Calculated properties

When boron outdiffusion at the rhodium (110) surface (B_sub → B_ads at 1.6 atoms nm⁻², minimum-energy sites, subsurface site taken within the first 2.15 Å) is calculated with rev-vdW-DF2 + harmonic transition-state theory (remark: not checked against measurements; a host atom moved far off its site), the log₁₀[k(200 °C)/s⁻¹] is 10.8, the log₁₀[k(300 °C)/s⁻¹] is 11.2 and the log₁₀[k(400 °C)/s⁻¹] is 11.4.
We ran BEEF-vdW + harmonic transition-state theory on rescaled rev-vdW-DF2 geometries and vibrations on O out-diffusion at the Al-terminated γ-TiAl(110) surface (indices of the four-atom cell, the most weakly bound atom of an adsorbed layer of 10.2 O atoms/nm² (7 per cell), with the others left on the surface, from its most stable site 2.15 to 5 Å deep to that up to 2.15 Å deep) (remark: not checked against measurements) and found that its log₁₀[k(200 °C)/s⁻¹] is 3.9, its log₁₀[k(300 °C)/s⁻¹] is 5.5 and its log₁₀[k(400 °C)/s⁻¹] is 6.6.
When inward hopping of B atoms at the RuAl(110) surface with Al/Ru termination (starting at the energetically preferred surface site and ending at the preferred site in the first 2.15 Å below the surface, 1.3 B atoms/nm²) is calculated with r²SCAN+rVV10 + harmonic transition-state theory on rescaled rev-vdW-DF2 geometries and vibrations (remark: not checked against measurements; the slab may have a lower magnetic state), the log₁₀[k(200 °C)/s⁻¹] is 2.5, the log₁₀[k(300 °C)/s⁻¹] is 4.3 and the log₁₀[k(400 °C)/s⁻¹] is 5.6.